Calculated properties

r²SCAN+rVV10 run on W(110) with 0.5 ML O in threefold hollows, (2×1), band of the antisymmetric deformation of CH3 bonded to N (mixed with the umbrella of CH3 bonded to N; 4 modes per cell) at the reacting site after the step SiMe3(NMe2) → SiMe3* + NMe2*, A_cell = 1.1 nm² (remark: such values missed their lab check in r2SCAN+rVV10; the product may have lower forms) finished: mean harmonic wavenumber weighted by IR intensity = 1471 cm^-1, harmonic wavenumber ν̃ of the deuterated analogue (D instead of H) = 1075 cm^-1
PBEsol run on hydroxylated α-cristobalite SiO2(101) (single silanols, 4.9 OH/nm²), band of the rock of CH3 bonded to N (the highest in wavenumber of 3 such; 3 modes per cell) at the reacting site after the step O-SiMe3* + Sn(NMe2)4 → O-Sn(NMe2)3* + SiMe3(NMe2) (earlier: SiMe3(NMe2) binds at O-H and loses NMe2 as HNMe2), A_cell = 1.6 nm² (remark: such values missed their lab check in r2SCAN+rVV10; the product may have lower forms) finished: mean harmonic wavenumber weighted by IR intensity = 1209 cm^-1
r²SCAN+rVV10 run on Si(001)-2×1 with all other surface sites capped by H, band of the antisymmetric deformation of SiH3 bonded to Ge (2 modes per cell) at the reacting site after the step SiH3CH3(g) → SiH3* + CH3* (at the two atoms of one dimer (bare Si and bare Ge)), A_cell = 2.4 nm² (remark: the product may have lower forms) finished: mean harmonic wavenumber weighted by IR intensity = 939 cm^-1, harmonic wavenumber ν̃ of the deuterated analogue (D instead of H) = 673 cm^-1
PBEsol run on amorphous InGaZnO4 with a surface OH density of 6.9 nm⁻², band of the bend of OH bonded to Ga and In (the lower in wavenumber of 2 such; one mode per cell) at the reacting site after the step O-H* + O-MoO2Cl* → (O)2MoO2* + HCl (earlier: MoO2Cl2 binds at O-H and loses Cl as HCl), A_cell = 1.2 nm² (remark: such values missed their lab check in r2SCAN+rVV10; one small patch, and a learned potential made the glass; the product may have lower forms) finished: harmonic wavenumber = 792 cm^-1
rev-vdW-DF2 run on zinc-blende ZnS(110) slab bearing two intact H2S, one SH and one H for every three surface Zn atoms, band of the antisymmetric Hf-Cl stretch of Cl bonded to Hf (one mode per cell) at the reacting site after the step S-H* + HfCl4 → S-HfCl3* + HCl, A_cell = 1.2 nm² (remark: the product may have lower forms) finished: harmonic wavenumber = 336 cm^-1
r²SCAN+rVV10 run on hydroxylated (-111)-oriented monoclinic HfO2 surface with 2.3 × 10¹⁴ terminal and 2.3 × 10¹⁴ bridging OH per cm², band of the bend of OH bonded to two Hf (the higher in wavenumber of 2 such; one mode per cell) at the reacting site before the step O-H* + Ru(EtCp)(dmpd) → O-Ru(EtCp)* + Hdmpd (dmpd = 2,4-dimethylpentadienyl), A_cell = 1.3 nm² (remark: such values missed their lab check in r2SCAN+rVV10) finished: harmonic wavenumber = 1089 cm^-1, harmonic wavenumber ν̃ of the deuterated analogue (D instead of H) = 790 cm^-1
r²SCAN+rVV10 run on Mo(110) with 0.5 ML O in threefold hollows, (2×1), gain peak (mostly the scissor of NH2 bonded to two Mo) in the infrared difference spectrum (after less before, reacting groups only, field normal to the surface, 20 cm-1 line width) of the step NH3 → NH2* + H* (NH3 dissociates at a bond to H), A_cell = 1.1 nm² (remark: such values missed their lab check in r2SCAN+rVV10; the product may have lower forms) finished: harmonic wavenumber = 1551 cm^-1
rev-vdW-DF2 run on clean Ru(0001) surface, band of the skeletal bend at C bonded to Ni, O and Ru (mixed with the skeletal bend at Ni bonded to three C and three Ru; the lower in wavenumber of 2 such; one mode per cell) at the reacting site after the step Ni(CO)4 → Ni(CO)3* + CO*, A_cell = 1.0 nm² (remark: such values missed their lab check in r2SCAN+rVV10; the product may have lower forms) finished: harmonic wavenumber = 299 cm^-1